DFT results

Compound, System, Theory, Remark, log10 of the first-order rate constant in s⁻¹ for barrier crossing from the adsorbed state at 300 °C, log10 of the first-order rate constant in s⁻¹ for barrier crossing from the adsorbed state at 400 °C
"SiO2(101) (α-cristobalite, 4.9 single silanols/nm²)", "reaction O-H* + SiF4 → O-SiF3* + HF (first ligand exchange), 1.63 nm² surface cell", transition-state theory on HSE06-D3(BJ)//r2SCAN+rVV10 with a ωB97M-V cluster correction, r2SCAN+rVV10 missed its lab check on barriers, 3.8, 4.8